Computed values

Within Boltzmann equation in r2SCAN, CoF₂ (Pa3̄) (temperature: 300) (remark: without scattering by spins) is found to have an average κL (r2SCAN, 300 K) of 5.39 W/(m·K), a κ_lat along the lowest-conductivity axis (T = 300 K, BTE, r²SCAN) of 5.39 W/(m·K) and a max-to-min anisotropy ratio of the phonon thermal conductivity at room temperature from r²SCAN BTE calculations of 1.00.